Simulation summary

We ran optB88-vdW//rev-vdW-DF2 on the reaction SiHCl3* → SiHCl2* + Cl* on Co/Si-terminated CoSi(100) precovered with 0.6 iPr-dad per nm² (1.56 nm² cell, iPr-dad: 1,4-diisopropyl-1,4-diazabutadiene) (remark: not checked against measurements) and found that its surface reaction energy ΔE, each adsorbate in its own cell is -0.24 eV.

When an In atom (neighbours O at 2.09, 2.15, 2.18, 2.23 and 2.55 Å; H at 1.82 Å; nearest metal Zn at 2.80 Å; 1.82 Å from the defect) at an O vacancy with one H 3.4 Å away (charge -1; as H on metal; the missing O was bonded to 3 In and 1 Zn; the metals nearest to the vacant site are Zn at 1.6 Å, In at 1.9 Å, In at 1.9 Å, In at 2.8 Å and In at 3.4 Å) in indium zinc oxide (amorphous, 1 In per 1 Zn) is calculated with HSE06 on r2SCAN geometries (remark: such values missed their lab check, which had only other elements; a learned potential made the glass; it may ionize in a larger cell; metals trap two of the electrons, and in HSE06 such forms are almost never as stable as charge +1), the quadrupole coupling constant C_Q of ¹¹⁵In is -232 MHz and the quadrupolar asymmetry is 0.63.

We ran harmonic transition-state theory on RPBE//rev-vdW-DF2 on the elementary step HCOOH* ⟶ HCOO* + H* on a Ru(10-15) surface precovered with 2,3-dimethylbutadiene at 1.2 nm⁻² (1.69 nm² cell, dmbd: 2,3-dimethylbutadiene) (remark: any barrier to entering the layer is left out) and found that its decadic logarithm of the reactive sticking coefficient at 300 °C in the absence of blocking by the layer is -0.7.

When the band of the antisymmetric C-H stretch of CH3 bonded to Al (4 modes per cell) at the reacting site after the step O-H* + AlMe3 → O-AlMe2* + CH4 on amorphous InGaZnO₄ surface with 6.9 OH groups per nm² (1.2 nm² cell) is calculated with rev-vdW-DF2 (remark: such values missed their lab check in r2SCAN+rVV10; one small patch, and a learned potential made the glass; the product may have lower forms), the intensity-weighted mean harmonic frequency is 2977 cm⁻¹.

We ran r2SCAN on Ru in place of Mo at the MoSi₂(110) (tetragonal) / TiN(111) (Ti-terminated) coincidence interface (substituting on the most open Mo site, one solute atom per 0.71 nm², matched at 4:9 surface cells, rotated by 0.1°, TiN strained by 0.9% and 0.6%) (remark: not checked against measurements; an idealized interface, with no sites tried inside the TiN) and found that its segregation energy relative to a substitutional site in bulk MoSi₂ (negative = favorable segregation) is -0.84 eV.

We ran r2SCAN+rVV10 on a neutral In atom on Si's site in H-covered Si(001)-2×1, strained by −3.0% in its plane (2.22 nm² cell) (remark: its k-points omit Γ, so the gap may be too wide) and found that its highest occupied level of the slab (with In in the top atomic layer, without that site's H, relative to vacuum) is -4.73 eV and its lowest unoccupied level of the slab (with In in the top atomic layer, without that site's H, relative to vacuum) is -3.69 eV.

We ran DD-PBE0 on HSE06 geometries on a nearest-neighbor Zr_Si–Zr_Si pair in α-quartz silicon dioxide (charge -1, spin 1/2, about C1 symmetry, nucleus: Zr with 4 O at 1.93 to 1.97 Å, part of the defect, 3.06 Å from the atom with the most spin) (remark: a lower, rearranged state exists) and found that its net unpaired spin inside the atomic Voronoi polyhedron is 0.258 electrons.

When a nearest-neighbor V_Ge–P_Ge pair in diamond-cubic germanium (in its lowest form at each charge) is calculated with r2SCAN (remark: the spin is unsure), the E(-/2-) - E_VBM is 0.29 eV, the d(ET − EV)/dp, -1/-2 level is -1 meV/GPa and the d[EC − ε(-1/-2)]/dP is 47 meV/GPa.

We ran rev-vdW-DF2 on an ordered monolayer of the thiol C18H38S (R-SH → RS* + ½ H2, R = octadecyl) on bare CoSi2(111), ending in a Si-Co-Si trilayer (3.28 molecules per nm², 2 per cell) and found that its number of gauche defects in the chains is 0 per cell, its average number of bonds anchoring the adsorbate to the surface is 2 per molecule, its avg. bond length, adsorbate S to substrate Si is 2.24 Å and its avg. bond length, adsorbate S to substrate Co is 2.30 Å.

We ran r2SCAN on diffusion of the interstitial C along the coincidence interface of Si-terminated NiSi2(111) with Ta-terminated WC-type TaN(0001) (matched at 7:12 surface cells, rotated by 10.9°, TaN strained by -1% and -1%) (remark: this method missed its lab check; an idealized interface) and found that its point-defect segregation energy from bulk NiSi₂ (negative if exothermic) is -2.72 eV.

When Na on Pb's site in rock-salt PbSe (Fm-3m) (in the growth that favours it most, with chemical potentials relative to the elements of -1.78 eV for Na and -1.14 eV for Pb) is calculated with r2SCAN+rVV10 with HSE06 band edges + a hydrogenic model with r2SCAN's band mass (remark: not checked against measurements), the E_form at the VBM (q = 0) is -0.13 eV.

We ran HSE06 ΔSCF on r2SCAN+rVV10 geometries on a C atom (bonded to 3 H and Si; C-Si 1.85 Å; one of 5 alike) of intact adsorbed SiMe3(NHSiMe3) on bare (0001) face of beta-Si₃N₄ (coverage 0.67 per nm²) (remark: not checked against measurements; the surface is metastable, as it has a lower form; at best metastable, as a reacted form is lower) and found that its core-level C 1s binding-energy shift (relative to C bonded to 3 H and Si in gaseous SiMe3(NHSiMe3)) is 0.65 eV.

We ran harmonic transition-state theory on optB88-vdW//rev-vdW-DF2 on the reaction AlClF₂* → AlF₂* + Cl* on Al-terminated D023-ZrAl₃(110) (remark: the same calculation in rev-vdW-DF2 missed its lab check on barriers) and found that its log10 of the forward rate coefficient in s⁻¹ at 200 °C is 9.6, its log10 of the forward rate coefficient in s⁻¹ at 300 °C is 10.2, its log10 of the forward rate coefficient in s⁻¹ at 400 °C is 10.6, its log10 of the backward rate constant in site⁻¹ s⁻¹ at 300 °C and unit coverages is 11.5 and its log10 of the reactive sticking coefficient at 300 °C is 0.0.

We ran PBEsol on rescaled r2SCAN geometries on Fᵢ in Ta₅N₆ (P6₃/mcm) (under 1 bar each of HF and H2, if no compound forms) (remark: not checked against measurements; the real crystal is probably full of vacancies, unlike this ideal one) and found that its log10 of the fluorine solubility (atoms per host atom) at 100 °C is -44.7, its log10 of the fluorine solubility (atoms per host atom) at 400 °C is -27.1 and its log10 of the fluorine solubility (atoms per host atom) at 800 °C is -18.8.

When IrCp(CO)2 adsorbed on Ir(111) precovered with 5.6 CO per nm² (1.61 nm² cell) is calculated with r2SCAN+rVV10//rev-vdW-DF2 (remark: the same calculation in rev-vdW-DF2 missed its lab check on clean surfaces; an adsorbate's ring lies on the surface, and has nearly left its metal), the binding energy to the surface (negative if bound) is -3.07 eV and the change in adsorbate binding energy from the clean surface (positive = weakened, negative = strengthened) is 1.01 eV.

When the reaction dmap* → CH3N(CH3)CH2C(CH3)O* + H* on Ni-terminated δ-Ni2Si(100) (axes b < a < c) precovered with 15.3 Si per nm² (1.05 nm² cell, dmap: 1-dimethylamino-2-propoxide) is calculated with rev-vdW-DF2 (remark: a structure isn't fully relaxed), the C-H bond length in the transition state (breaking bond) is 1.95 Å, the abs(ν_imag) at the TS, rigid slab is 454 cm⁻¹, the net Bader charge of the adsorbate at the transition state is -1.28 e and the zero-point vibrational energy correction to the forward reaction barrier is -0.24 eV.